Simulation summary

compound & symmetry & method & remark & ΔE$_{f}$ [eV/atom] \\
\hline
trigonal MgLaCo$_{2}$P$_{2}$ & #164 & PET-OMat-S (machine-learned potential) & - & -0.78 \\
tetragonal LaRhP & #109 & optB88-vdW & - & -1.29 \\
Cd2Pb2BiAs3 & C2 & optB88-vdW & doubtful: it includes the strain energy of another functional's geometry & 0.09 \\
Cu4Si & I-42m & HSE06 & - & 0.04 \\
trigonal TiMoSiC$_{3}$ & #156 & MS-B86bl & - & 0.12 \\
trigonal InAl$_{5}$P$_{3}$Bi$_{3}$ & #156 & LAK & doubtful: it includes the strain energy of another functional's geometry & -0.13 \\
orthorhombic La$_{2}$Au$_{3}$Cu & #25 & optB86b-vdW & doubtful: it includes the strain energy of another functional's geometry & -0.70 \\
Fe5Ni & P4/mmm & PBEsol & not the ground state & 0.07 \\
rhombohedral PbIn$_{2}$S$_{2}$Te$_{2}$ & #160 & rVV10 & - & -0.40 \\
trigonal Sn$_{2}$PtS$_{3}$Se$_{3}$ & #156 & r2SCAN+D3(BJ) & - & -0.49 \\
hexagonal Na$_{2}$AgAuSe$_{2}$ & #187 & HSE06 & - & -0.65 \\
Mg2Pd2Sn & Immm & optB88-vdW & doubtful: it includes the strain energy of another functional's geometry & -0.54 \\
monoclinic Sn$_{3}$Si$_{3}$Ge$_{2}$ & #8 & SOGGA11 & - & 0.11 \\
orthorhombic AgCu$_{3}$Al$_{4}$ & #65 & LDA & doubtful: it includes the strain energy of another functional's geometry & -0.13 \\
tetragonal SrMg$_{2}$PtCd & #107 & HSE06 & doubtful: it includes the strain energy of another functional's geometry & -0.53 \\
hexagonal ScSeF & #194 & PET-MAD-S 1.6 (machine-learned potential) & - & -2.78 \\
SrCo2Al3 & P6/mmm & PBEsol & - & -0.26 \\
Ca4La2AlInO2 & I4/mmm & PBEsol & - & -1.41 \\
rhombohedral Na$_{3}$AuSe$_{2}$ & #167 & PBEsol+D3(BJ) & - & -0.82 \\
hexagonal MgYCu$_{2}$ & #194 & r²SCAN & - & -0.21 \\
orthorhombic PrMn$_{2}$SiGe & #63 & PBEsol & - & -0.52 \\
tetragonal InSn & #123 & AM05 & - & 0.02 \\
rhombohedral La$_{2}$SrSnO$_{6}$ & #148 & PBEsol & - & -2.87 \\
triclinic Hf$_{2}$S$_{4}$BrCl$_{3}$ & #1 & rVV10 & - & -1.50 \\